First-principles data

crystal	system	method	remark	²⁷Al isotropic hyperfine coupling constant [MHz]	²⁷Al anisotropic hyperfine constant b (A∥ = a + 2b) [MHz]
wurtzite AlN	Be on the Al site neighboring C on the N site, charge +1, spin 1/2, about Cs symmetry, nucleus: Al with 3 N at 1.85 to 1.91 Å and 1 C at 2.23 Å, 2.23 Å from the atom with the most spin, mean of 2 alike	HSE06 hybrid DFT	this charge is never the stable one; the isotropic part lacks core polarization	55.6	10.3
alpha-Al₂O₃	Zr on the Al site neighboring Zr on the Al site, charge -1, spin 1/2, about Ci symmetry, nucleus: Al with 6 O at 1.82 to 1.99 Å, 3.24 Å from the atom with the most spin, mean of 2 alike	HSE06 hybrid DFT	the isotropic part lacks core polarization	21.0	0.43
ferroelectric orthorhombic HfO₂	Al on the Hf site neighboring an O monovacancy, charge 0, spin 1/2, on the O site with 4 Hf at a mean 2.18 Å, about C1 symmetry, nucleus: Al with 6 O at 1.91 to 2.12 Å, part of the defect, 3.77 Å from the atom with the most spin	HSE06 hybrid DFT	the electron may be partly the host's own; the isotropic part lacks core polarization	-0.76	0.39